Simulation summary

At the r2SCAN level, an extra Sb atom in amorphous Hf41Si11N48 (relaxed from the largest voids, mean over sites) (remark: a learned potential made the glass) shows a Bader charge of Sb at its equilibrium site of -1.03 e, a V_B(Sb), relaxed site of 30.3 Å^3, a magnetic moment of Sb at its equilibrium site of 0 μ_B and a nearest-neighbour distance from Sb at its equilibrium position of 2.67 angstrom.
At the r2SCAN level, Sb migration by the vacancy mechanism in Pd2Si [P-62m] (on Pd's site, paired with a vacancy of Pd) shows a QTAIM (Bader) net atomic charge of Sb at the saddle point of 0.47 e, a magnetic moment of Sb at the transition state of 0 μ_B, a relaxation volume at the saddle point of 12.8 Å^3, a shortest Sb-Pd interatomic distance at the saddle point of 2.64 angstrom and a shortest Sb-Si interatomic distance at the saddle point of 2.85 angstrom.